DFT results

bare Cu(111) versus amorphous SiO2 with 4.1 OH per nm², initial uptake of trichloro(cyclopentadienyl)hafnium after the inhibitor aniline (100 Pa; a layer with a one-molecule gap in each cell wherever it stays), precursor at 10 Pa by transition-state theory on r2SCAN+rVV10 (no better than guessing on published processes) (remark: this method missed its lab check on sticking probabilities; first steps on ideal surfaces, not a film's selectivity; one patch of a glass that a learned potential made; the slab has a lower form; this approach missed its lab check on selectivity; uptake on Cu(111) may be too low; uptake on SiO2 may be too low) => log10 of the Cu(111)/SiO2 uptake rate ratio at 150 °C -23.0, log10 of the Cu(111)/SiO2 uptake rate ratio at 250 °C -18.4